First-principles data

At the r2SCAN+SOC level, FrPbF3 (R3c) shows a harmonic mean of the directional hole effective masses of 0.667 m_0.
At the SCAN level, Cs2NaTaSe4 (I-42m) shows a harmonic mean of the directional hole effective masses of 1.335 m_0.